Simulation summary

## amorphous In-Ga-Zn-O (In:Ga:Zn = 2:1:2), O atom (bonded to 3 In and 1 Ga; 3.05 Å from the defect) at an O vacancy holding two H (charge 0; as two H on metals; the missing O was bonded to 3 In and 1 Zn; nearest metals In at 2.0 Å, Zn at 2.1 Å, In at 2.2 Å, In at 2.3 Å and Zn at 3.6 Å)
LAK on r²SCAN geometries results
remark: such values missed their lab check; a learned potential made the glass
quadrupole coupling C_Q of ¹⁷O: -3.83 MHz

## splitting of adsorbed cod into adsorbed cyclo[CH₂CH₂CHCHCH₂CHCHCH] and adsorbed H on Ir(100), cod: 1,5-cyclooctadiene
RPBE//rev-vdW-DF2 results
remark: not checked against measurements
reaction energy (each species adsorbed separately): -0.58 eV

## elementary step HfI₄* → HfI₃* + I* on the Si-terminated (210) surface of HfSi (cell with b < c < a)
rev-vdW-DF2 results
remark: this method missed its lab check
activation barrier from the adsorbed reactant: 0.17 eV
energy of the transition state relative to the gas-phase reactant: -3.25 eV

## aqueous-phase scission of the silicon–oxygen bond in SiH₂(GeH₃)-OH (a molecular model for SiGe) by the HF₂⁻ ion, with 3 extra explicit water molecules and 1 M etchant, via an associative route
ωB97M-V/C-PCM//B3LYP-D4 results
remark: this method missed its lab check; the change with temperature is unreliable; rough, as its top isn't a saddle
log10 of the Eyring rate per bond in s⁻¹ (80 °C, 1 mol/L of etchant): 3.3

## defect complex of C_O and H near the interface of amorphous SiO₂ on amorphous InGaZnO₄, z = 2.5 Å into amorphous InGaZnO₄, with z = 0 at interface 2
r2SCAN results
remark: one site in one model; includes a wider rearrangement of the stack; an unsure charge correction; the passivant doesn't stay bonded at the defect; its depth differs with its charge; not checked against measurements
binding energy (positive if bound) relative to interstitial H 6.0 Å into the amorphous InGaZnO4 (Fermi level at the CBM of amorphous InGaZnO4): -0.42 eV

## HfZrO4 in Pc, Sc on Hf's site, net spin 1 μB at charge 0 and 0 μB at charge -1
DD-r²SCAN + one-dimensional multiphonon theory with HSE06 coupling results
remark: the same atoms are lower as another defect; the host also self-traps holes; from an extrapolated curve; near or past the s-wave limit, so it only shows fast capture; such values missed their lab check badly, and real capture can be far faster
direct multiphonon capture cross-section at 300 K (hole capture at charge -1): 4.7e-13 cm²

## amorphous In-Ga-Zn-O (In:Ga:Zn = 1:3:6), Zn atom (with a share of the trapped electrons; neighbours O at 1.92, 2.01 and 2.16 Å; nearest metal Zn at 2.43 Å; 1.52 Å from the defect) at an O vacancy (charge 0; the missing O was bonded to 1 Ga and 3 Zn; nearest metals Zn at 1.5 Å, Ga at 2.2 Å, Zn at 2.4 Å, Zn at 2.6 Å and Ga at 3.1 Å)
r2SCAN results
remark: such values missed their lab check; a learned potential made the glass; it may ionize in a larger cell
quadrupole coupling C_Q of ⁶⁷Zn: 30.7 MHz
field-gradient asymmetry η: 0.46

## reaction of aqueous HF₂⁻ with Si(SiH₃)₃-Cl (a cluster model of Si after halogen etching) that breaks the Si-Cl bond, without additional explicit water molecules, etchant 1 mol L⁻¹, associative route
ωB97M-V/SMD//B3LYP-D4 results
remark: this method missed its lab check; the change with temperature is unreliable; rough, as its top isn't a saddle; with so few waters the barrier may be far off
Gibbs energy barrier at 80 °C (largest rise from the reactants or any minimum reached first): 30.1 kJ/mol
log10 of the Eyring rate per bond in s⁻¹ (80 °C, 1 mol/L of etchant): 8.4

## SiH₂SiH₂SiH₂(a) → SiH₂SiH₂(a) + SiH₂(a) at the Si-terminated Mo₅Si₃(110) surface
RPBE//rev-vdW-DF2 results
remark: the saddle has no imaginary mode on a rigid slab
activation barrier from the adsorbed reactant: 0.92 eV

## a Ge dangling bond (backed by three Si) with added OH near the interface of SiO2 on relaxed Si0.75Ge0.25(001), 0.6 Å into the Si0.75Ge0.25 from interface 2
HSE06 results
remark: one site in one model; the passivant doesn't stay bonded at the defect; the defect moves or rebonds away from this site; its rebonding leaves an atom further out short of a bond; its depth differs with its charge; this method missed its lab check
isotropic Ge-73 hyperfine coupling of the atom with the most spin (charge state -1): -217.8 MHz

## MoO2Cl2 adsorbed on hydroxylated monoclinic ZrO2(-111), with 2.3 terminal OH, 2.3 bridging OH and 2.3 H2O per nm², coverage 0.75 per nm², intact
r²SCAN+rVV10 results
remark: a bond of the surface opens
deformation energy of the surface: 1.68 eV
deformation energy of the adsorbate: 2.25 eV
interaction energy of the deformed adsorbate and surface: -6.25 eV
nonlocal dispersion term of the adsorption energy: -0.56 eV
zero-point energy change on adsorption: 0.03 eV
highest harmonic wavenumber of the adsorbate: 996 cm-1

## SiO₂(101) (α-cristobalite, single SiOH: 4.9 nm⁻²), C atom (in C6H18N3Zr; bonded to 3 H and C; one of 2 alike) of the adsorbed product of the step O-Zr(NEtMe)3* + NH3 → O-Zr(NH2)(NEtMe)2* + HNEtMe (earlier: Zr(NEtMe)4 binds at O-H and loses NEtMe as HNEtMe), adsorbate coverage of 0.61 per nm²
r²SCAN ΔSCF on r²SCAN+rVV10 geometries results
remark: not checked against measurements; the product may have lower forms
core-level C 1s binding-energy shift (relative to C bonded to 3 H and C in gaseous Zr(NEtMe)4): -0.29 eV
initial-state part of the C 1s shift (relative to C bonded to 3 H and C in gaseous Zr(NEtMe)4): 0.31 eV
final-state (screening) part of the C 1s shift (relative to C bonded to 3 H and C in gaseous Zr(NEtMe)4): -0.60 eV